Computed values

Rh$_4$Mg$_3$Sm (P4/mmm) by r²SCAN → volume 16.3 Å³ per atom
Cd$_5$Pt$_3$Pr (Amm2) by r²SCAN → density 11.35 g/cm³, energy above competing phases 43 meV/atom, states at Fermi level 0.36 per eV per atom
potassium chlorate(VII) (I$\bar{4}$2m) by PBE → magnetic moment 0.00 μB per atom
Bi$_2$Ag$_3$NaO$_6$ (C2) by HSE06 → formation energy -0.73 eV per atom
NH$_2$Se$_3$Br$_2$ (P$\bar{1}$) by r2SCAN+D4 → magnetic moment 0.00 μB per atom
iodine chloride (P2$_1$/c) by HSEsol → calculated least direct gap 3.00 eV, calculated band gap with spin-orbit coupling 2.81 eV, density 3.67 g/cm³, energy above competing phases -12 meV/atom; vs experiment: density = 3.86 g/cm³ (α, 273 K)
aluminium vanadate (P2$_1$/c) by r²SCAN → density 2.35 g/cm³, cohesive energy 6.09 eV/atom
beta-Mn2V2O7 (C2/m) by r²SCAN → density 3.94 g/cm³, cohesive energy 5.67 eV/atom; vs experiment: density = 3.79 g/cm³ (thortveitite type, pycnometry)